Simulation summary

| Formula | Space group | Case | Method | Result |
|---|---|---|---|---|
| BaAgCuS2 | I-4m2, tetragonal | - | r2SCAN | theoretical density 5.89 g/cm3; signed distance to the hull of all other phases (positive above) 94 meV atom⁻¹; E_coh 3.95 eV atom⁻¹ |
| SrRuH8 | I4mm, tetragonal | no spin | r2SCAN | theoretical density 3.54 g/cm3; E_coh 2.97 eV atom⁻¹ |